Calculated properties

3C-SiC (F-43m, cubic), +3% uniaxial strain along [111] by Vashishta (force field) => energy relative to the unstrained cell 9.718 meV/atom, uniaxial stress, positive in tension 10.02 GPa
B2NP (Cm, monoclinic), +1.5% uniaxial strain along [010], other dimensions held by GFN1-xTB (tight binding) => energy relative to the unstrained cell 3.498 meV/atom, uniaxial stress, positive in tension 7.720 GPa